The reaction O-H* + HfCp(NMe2)3 → O-Hf(NMe2)3* + CpH (HfCp(NMe2)3 = (cyclopentadienyl)tris(dimethylamido)hafnium) on methylated amorphous SiO2 (a model of SiOCH), with 2.8 Si-CH3 and 1.4 OH per nm² (1.45 nm² cell) was studied in optB88-vdW//r2SCAN+rVV10 (remark: not checked against measurements; one patch of a glass that a learned potential made; the slab may have a lower form), where its reaction energy between isolated reactants and isolated products equals -1.06 eV.